[AM05] beta-Ge3N4 in P6_3/m, strained +2.4% in shear between [1-100] and [11-20]: computed smallest direct gap = 2.341 eV
[optB88-vdW] RbAlSe2O8 in P-3m1, external pressure of 12 GPa: computed smallest direct gap = 3.501 eV
[DD-RSH-CAM] Rb2Cu2STe in Amm2: computed smallest direct gap = 3.506 eV
[optPBE-vdW] TiBi2RuO6 in R3: computed smallest direct gap = 0.818 eV